amorphous InGaZnO4 of low density (5.53 g/cm³), In atom (bonded to 6 O; to 4 O without the defect; 2.63 Å from the defect) at interstitial H (charge -1; as a hydroxyl; nearest metals Ga at 2.4 Å, In at 2.6 Å, In at 2.8 Å, Ga at 2.8 Å and In at 2.8 Å) | r2SCAN (remark: not checked against measurements; a learned potential made the glass; the structure isn't a minimum in HSE06; metals trap two of the electrons, and in HSE06 such forms are almost never as stable as charge +1; includes a lasting rearrangement of the glass; without the cell's charged background, about 0.2 eV higher per unit of positive charge; with the core hole its sign may differ) | initial-state In 1s core-level shift (CLS) from the mean In binding energy in the defect-free film -0.67 eV | In 1s binding energy shift in the initial-state approximation, relative to the same atom without the defect -0.41 eV